First-principles data

At the PBEsol level, nitrogen incorporated on the oxygen sublattice (5-fold site) in La2FeAlO6 (C2/m) (with 16.7% nitrogen) shows a lattice parameter a of 9.275 Å, a lattice parameter b of 5.427 Å, a cell length c of 5.484 Å, a mean dopant–neighbour distance over the 2 closest atoms of 1.882 Å and a ΔV/V (per-atom volumes) of -1.716 %.

According to r2SCAN, Mg substituting for In in Y5Ag2In (I4/mcm) (1 in 4) has a lattice parameter a of 8.077 Å, a cell length c of 13.46 Å, a mean dopant–neighbour distance over the 10 closest atoms of 3.417 Å and a ΔV/V (per-atom volumes) of 0.689 %.